We ran r2SCAN on CdAl3SiP5 (space group P21, monoclinic) and found that its mass density is 3.00 g cm⁻³, its E_compound − E_competing phases is 10 meV/atom and its cohesive energy (E_coh) is 3.90 eV/atom.
We ran r2SCAN on a (001) slab of LaCo2Al2 (space group P4/nmm, tetragonal) and found that its WF is 2.43 eV.
When MnPt4Ga2 (space group Ibam, orthorhombic) is calculated with r2SCAN, the mass density is 15.21 g cm⁻³, the cohesive energy (E_coh) is 5.08 eV/atom and the density of states at the Fermi level is 0.29 per eV per atom.
We ran HSE06 on W18O53(O2) (space group P-1, triclinic) and found that its calculated direct band gap is 2.45 eV.
When GeIrSe (space group P21/c) is calculated with r2SCAN, the mass density is 10.57 g cm⁻³, the E_compound − E_competing phases is 68 meV/atom and the cohesive energy (E_coh) is 4.95 eV/atom.
When a (110) slab of YNi4Si (space group Cmmm, orthorhombic) is calculated with r2SCAN (remark: on the YNi side of (110), with the saddle 0.35 eV below the gas), the Ea(NH3(g) dissociative adsorption, r2SCAN) is 0.00 eV.
When La6Ac2O10NF (space group Pm, monoclinic) is calculated with r2SCAN, the volume per atom is 17.1 A^3/atom.
When a (01-14) slab of Zr6Ni7Sn6 (space group P3m1, trigonal) (spin-unpolarized) is calculated with r2SCAN, the E_surf is 1.92 J/m^2.
When a (210) slab of CaSc7V7O28(SO4) (space group Fmm2, orthorhombic) is calculated with r2SCAN, the E_surf is 0.78 J/m^2.
When Si15C13O4 (space group I-4m2) is calculated with G0W0@r2SCAN, the quasi-particle gap from single-shot GW is 3.01 eV.
We ran r2SCAN+rVV10 on α-CaSiN2 and found that its formation energy is -1.50 eV/atom.
We ran r2SCAN on Na3CuAl4O8 (space group P1, triclinic) and found that its EST(h⁺) is 0.82 eV and its self-trapped hole level depth is 1.70 eV.
When a dilute Cu impurity in YCo2B2 (space group I4/mmm, tetragonal) is calculated with r2SCAN, the Cu solution enthalpy is 0.87 eV, the dissolution energy of copper at saturation is 1.04 eV, the misfit volume of Cu is -0.7 Å^3 and the ΔH_sol(saturation) − ΔH_sol(elemental reference) is 0.17 eV.
When the (001) surface of Pd2(SeO3)(TeO3) (space group Pm) is calculated with r2SCAN+rVV10 (remark: may be polar), the E_surf is 0.33 J/m^2.
We ran r2SCAN+rVV10 on SnGeAs (space group R-3m, rhombohedral) and found that its formation energy is -0.02 eV/atom.
We ran r2SCAN on Sc3Ni8Si4 (space group Fm-3m) and found that its volume per atom is 12.6 A^3/atom.
We ran r2SCAN on a (112) slab of Ir3Si (space group I4/mcm, tetragonal) and found that its WF is 5.10 eV.
We ran r2SCAN+rVV10 on BaRh2Sb2 (space group Pnma) and found that its magnetic moment per atom is 0.00 Bohr magnetons per atom.
We ran r2SCAN on Ta21Se4S3 (space group C2/m, monoclinic) and found that its calculated band gap Eg is 0.00 eV.
When CsYSeS (space group P21/m, monoclinic) is calculated with r2SCAN, the formation energy is -2.08 eV/atom.
When FrGaSiO4 (space group Pna21, orthorhombic) is calculated with r2SCANh, the calculated band gap Eg is 5.45 eV.
We ran r2SCAN+rVV10 on Al2Te3 (space group P-3m1, trigonal) and found that its mass density is 4.39 g cm⁻³, its E_compound − E_competing phases is 34 meV/atom and its cohesive energy (E_coh) is 3.48 eV/atom. As measured, Al2Te3 (defect wurtzite) has a density of 4.5 g/cm³. As measured, Al2Te3 (phase not stated) has a cohesive energy of 3.36 eV per atom (heats of formation).
We ran r2SCAN on the (110) surface of RhBe (space group Pm-3m) and found that its WF is 4.89 eV.
We ran HSE06 on Be4Se3S (space group Pmn21, orthorhombic) and found that its calculated band gap Eg is 4.20 eV.